tetragonal ordered Hf0.8Ti0.2Zn (space group P4/mmm), (101) facet, 12.6 Å thick film by HSE06 hybrid DFT -> γ_surf 2.08 J/m2
VWCr2 (space group Fm-3m), (110) surface, 6.2 Å film by r2SCAN meta-GGA -> γ_surf 3.49 J/m2
hexagonal palladium monotelluride, (10-10) facet, 14.4 Å thick film by HSE06 hybrid DFT (remark: doubtful: it includes the strain energy of another functional's geometry) -> γ_surf 0.39 J/m2
hexagonal Hf6Sb2As (space group P-62m), (10-10) facet, 12.9 Å thick film by PET-OMat-S (machine-learned potential) -> γ_surf 1.33 J/m2
monoclinic NaPSe3 (space group C2/m), (010) facet, 7.7 Å thick film by HSE06 hybrid DFT -> γ_surf 0.16 J/m2
tetragonal Ta3B2 (space group P4/mbm), (101) facet, 4.3 Å thick film by PET-OMat-S (machine-learned potential) -> γ_surf 3.40 J/m2
tetragonal Ta5W3 (space group P4/mmm), (110) facet, 11.4 Å thick film by optB88-vdW (remark: doubtful: it includes the strain energy of another functional's geometry) -> γ_surf 2.96 J/m2
orthorhombic CsCu5Se3 (space group Pmma), (100) facet, 14.9 Å thick film by DFT (PBEsol) -> γ_surf 0.49 J/m2